* amorphous SiO2 with 4.1 OH per nm², bis(acetylacetonato)dicarbonylruthenium adsorbed, 1.45 nm² cell, gas at 10 Pa: transition-state theory on optB88-vdW//r2SCAN+rVV10 (remark: not checked against measurements; one patch of a glass that a learned potential made; the slab has a lower form) log10(equilibrium coverage) of the molecularly adsorbed species at 250 °C, as a fraction of sites and with reactions neglected -2.3